Computed values

compound, system, theory, remark, result
"wurtzite AlN with In on 8.33% of the cation sites, with the dopants confined to every second basal plane", "stress-free, Al44In4N48 cell, single domain", r²SCAN, the same calculation in r2SCAN+rVV10 missed its lab check, "d33 piezoelectric coefficient 4.9 pm/V; d31 piezoelectric coefficient -2.1 pm/V; d15 piezoelectric coefficient -2.8 pm/V; d33,f of a substrate-clamped film along the c axis 3.69 pm/V"
polar orthorhombic (Pca21) Hf0.5Zr0.5O2 with Sn on 6.25% of the cation sites, "stress-free, one quasi-random Hf15Zr15Sn2O64 cell, single domain, axis 1 the long one and 3 along the polarization as counted from fluorite", r2SCAN+rVV10, not checked against measurements, "d33 piezoelectric coefficient -2.9 pm/V; d31 piezoelectric coefficient -4.5 pm/V; d32 piezoelectric coefficient -2.1 pm/V; d15 piezoelectric coefficient -3.9 pm/V; d24 piezoelectric coefficient 6.3 pm/V; d33,f of a substrate-clamped film along the c axis -4.70 pm/V"
Te-alloyed polar Pca2₁ HfO₂ with Te on 3.12% of cation sites, "no applied stress, random alloy modelled by one Hf₃₁TeO₆₄ SQS, single-domain, axis convention: 1 the longest axis, 3 parallel to P on the fluorite-referenced branch", r²SCAN, not checked against measurements, "d33 piezoelectric coefficient -1.2 pm/V; d31 piezoelectric coefficient -3.9 pm/V; d32 piezoelectric coefficient -1.5 pm/V; d15 piezoelectric coefficient -3.2 pm/V; d24 piezoelectric coefficient 6.4 pm/V; d33,f of a substrate-clamped film along the c axis -2.80 pm/V"
"Na and In co-doped wurtzite ZnO (8.33% and 8.33% of cation sites, respectively)", "stress-free, Zn₄₀Na₄In₄O₄₈ SQS supercell, one configuration, monodomain", r2SCAN+rVV10, this method missed its lab check, "d33 piezoelectric coefficient 18.6 pm/V; d31 piezoelectric coefficient -8.5 pm/V; d15 piezoelectric coefficient -15.4 pm/V; d33,f of a substrate-clamped film along the c axis 8.25 pm/V"
"Zn and Si co-doped wurtzite AlN (4.17% and 4.17% of cation sites, respectively)", "stress-free, Al₄₄Zn₂Si₂N₄₈ SQS supercell, one configuration, monodomain", HSE06, the same calculation in r2SCAN+rVV10 missed its lab check, "d33 piezoelectric coefficient 5.0 pm/V; d31 piezoelectric coefficient -2.1 pm/V; d15 piezoelectric coefficient -2.7 pm/V; d33,f of a substrate-clamped film along the c axis 3.84 pm/V"
Lu-doped wurtzite Al₀.₈₃Sc₀.₁₇N with Lu on 8.33% of cation sites, "stress-free, Al₃₆Sc₈Lu₄N₄₈ SQS supercell, one configuration, monodomain", r2SCAN+rVV10, this method missed its lab check, "d33 piezoelectric coefficient 14.3 pm/V; d31 piezoelectric coefficient -5.4 pm/V; d15 piezoelectric coefficient -2.7 pm/V; d33,f of a substrate-clamped film along the c axis 8.69 pm/V"
"ZrO₂ in the polar orthorhombic Pca2_1 structure with La replacing 12.5% and Ge replacing 6.25% of the cations, charge-balanced by vacancies on 3.12% of the O sites", "no applied stress, random alloy modelled by one Zr₂₆La₄Ge₂O₆₂ SQS, single-domain, axis convention: 1 the longest axis, 3 parallel to P on the fluorite-referenced branch", PBEsol, not checked against measurements; the polar phase is strongly distorted; a more distorted form of the stress-free polar phase is lower, "d33 piezoelectric coefficient -1.3 pm/V; d31 piezoelectric coefficient -4.1 pm/V; d32 piezoelectric coefficient -1.1 pm/V; d15 piezoelectric coefficient -0.6 pm/V; d24 piezoelectric coefficient 19.1 pm/V; d33,f of a substrate-clamped film along the c axis -2.58 pm/V"
Sb-substituted polar orthorhombic ZrO₂ with Sb on 12.5% of cation sites and 3.12% of the O sites vacant to compensate it, "no applied stress, random alloy modelled by one Zr₂₈Sb₄O₆₂ SQS, single-domain, axis convention: 1 the longest axis, 3 parallel to P on the fluorite-referenced branch", r2SCAN+rVV10, "not checked against measurements; uncertain, as one strain is very soft; functionals disagree widely", d33 piezoelectric coefficient -6.6 pm/V
wurtzite GaN carrying Be on the cation sublattice at 4.17% site occupancy and O on the anion sublattice at 4.17% site occupancy, "stress-free, Ga₄₆Be₂N₄₆O₂ SQS supercell, one configuration, monodomain", r²SCAN, the same calculation in r2SCAN+rVV10 missed its lab check, "d33 piezoelectric coefficient 2.5 pm/V; d31 piezoelectric coefficient -1.1 pm/V; d15 piezoelectric coefficient -2.0 pm/V; d33,f of a substrate-clamped film along the c axis 1.99 pm/V"
Ga-substituted polar orthorhombic HfO₂ with Ga on 18.8% of cation sites and 4.69% of the O sites vacant to compensate it, "no applied stress, random alloy modelled by one Hf₂₆Ga₆O₆₁ SQS, single-domain, axis convention: 1 the longest axis, 3 parallel to P on the fluorite-referenced branch", LDA, not checked against measurements, "d33 piezoelectric coefficient -4.2 pm/V; d31 piezoelectric coefficient 0.6 pm/V; d32 piezoelectric coefficient -1.9 pm/V; d15 piezoelectric coefficient 1.2 pm/V; d24 piezoelectric coefficient 6.7 pm/V; d33,f of a substrate-clamped film along the c axis -4.66 pm/V"
"Na and B co-doped wurtzite ZnO (4.17% and 4.17% of cation sites, respectively)", "stress-free, Zn₄₄Na₂B₂O₄₈ SQS supercell, one configuration, monodomain", r²SCAN, the same calculation in r2SCAN+rVV10 missed its lab check, "d33 piezoelectric coefficient 10.8 pm/V; d31 piezoelectric coefficient -5.4 pm/V; d15 piezoelectric coefficient -12.3 pm/V; d33,f of a substrate-clamped film along the c axis 5.44 pm/V"
Y-doped wurtzite AlN with Y on 50% of cation sites, "stress-free, Al₂₄Y₂₄N₄₈ SQS supercell, one configuration, monodomain", HSE06, the same calculation in r2SCAN+rVV10 missed its lab check, "d33 piezoelectric coefficient 34.7 pm/V; d31 piezoelectric coefficient -14.4 pm/V; d15 piezoelectric coefficient -3.2 pm/V; d33,f of a substrate-clamped film along the c axis 15.51 pm/V"
"Hf₀.₅Zr₀.₅O₂ in the polar orthorhombic Pca2_1 structure with La replacing 6.25% and Si replacing 3.12% of the cations, charge-balanced by vacancies on 1.56% of the O sites", "no applied stress, random alloy modelled by one Zr₁₅Hf₁₄La₂SiO₆₃ SQS, single-domain, axis convention: 1 the longest axis, 3 parallel to P on the fluorite-referenced branch", LDA, not checked against measurements, "d33 piezoelectric coefficient -3.0 pm/V; d31 piezoelectric coefficient 1.4 pm/V; d32 piezoelectric coefficient -3.2 pm/V; d15 piezoelectric coefficient 2.2 pm/V; d24 piezoelectric coefficient 10.7 pm/V; d33,f of a substrate-clamped film along the c axis -3.71 pm/V"
"Mg and Mo co-doped wurtzite AlN (6.25% and 2.08% of cation sites, respectively)", "stress-free, Al₄₄Mg₃MoN₄₈ SQS supercell, one configuration, monodomain", r²SCAN, the same calculation in r2SCAN+rVV10 missed its lab check, "d33 piezoelectric coefficient 6.3 pm/V; d31 piezoelectric coefficient -2.4 pm/V; d15 piezoelectric coefficient -2.4 pm/V; d33,f of a substrate-clamped film along the c axis 4.76 pm/V"
"Mg and Ta co-doped wurtzite GaN (25% and 12.5% of cation sites, respectively)", "stress-free, Ga₃₀Mg₁₂Ta₆N₄₈ SQS supercell, one configuration, monodomain", PBEsol, the same calculation in r2SCAN+rVV10 missed its lab check, "d33 piezoelectric coefficient 7.5 pm/V; d31 piezoelectric coefficient -3.0 pm/V; d15 piezoelectric coefficient -3.6 pm/V; d33,f of a substrate-clamped film along the c axis 5.08 pm/V"
"Lu- and Ta-codoped o-HfO₂ (Pca2₁), Lu at 6.25% and Ta at 6.25% of the cation sublattice", "no applied stress, random alloy modelled by one Hf₂₈Lu₂Ta₂O₆₄ SQS, single-domain, axis convention: 1 the longest axis, 3 parallel to P on the fluorite-referenced branch", LDA, not checked against measurements, "d33 piezoelectric coefficient -2.5 pm/V; d31 piezoelectric coefficient -1.6 pm/V; d32 piezoelectric coefficient -1.7 pm/V; d15 piezoelectric coefficient -1.6 pm/V; d24 piezoelectric coefficient 7.7 pm/V; d33,f of a substrate-clamped film along the c axis -3.67 pm/V"